MgScIrPb (#216) by HSE06 hybrid DFT -> theoretical band gap 0.43 eV
PbAt2 (P63mc) by rVV10 (remark: doubtful: the cell may not be fully relaxed) -> theoretical band gap 1.30 eV
Ga2AlTe3 (#12), uniaxially strained by -2.4% along [010] by r2SCAN0 -> theoretical band gap 2.84 eV
ordered Mg0.6Zn0.4O (#139) by HSE06 hybrid DFT -> theoretical band gap 4.01 eV
B4Al2N3P3 (#21) by r2SCAN meta-GGA -> theoretical band gap 0.00 eV
Ti2Zn2C (#166) by HSE12s+SOC -> theoretical band gap 0.00 eV
RbK4AuSb2 (#166) by HSE06 hybrid DFT -> theoretical band gap 1.48 eV
SnPb2O4 (#1), +4.5% (001) biaxial strain, out-of-plane dimension fixed by PBE0 -> theoretical band gap 3.36 eV
Au2Al2Se3Te (#5) by r2SCANh+SOC -> theoretical band gap 1.92 eV
Al3BAs3Sb (#156), keeping the Al3BP3Sb lattice by HSE06 hybrid DFT -> theoretical band gap 0.00 eV
KNbO3 (P4mm), +1% uniaxial strain along [001] by DD-r2SCANH -> theoretical band gap 3.58 eV
BeAg2TiSe4 (#82), under 1 GPa by HSE06 hybrid DFT -> theoretical band gap 1.99 eV
potassium cyanamide (#12) by HSE06 hybrid DFT -> theoretical band gap 4.46 eV
Ca2Pb3Bi2O2 (P-4m2) by WC -> theoretical band gap 0.00 eV
BaSr4N2Se2 (#12) by HSE06 hybrid DFT -> theoretical band gap 1.56 eV
W6SiAs (Pm-3) by HSEsol -> theoretical band gap 0.00 eV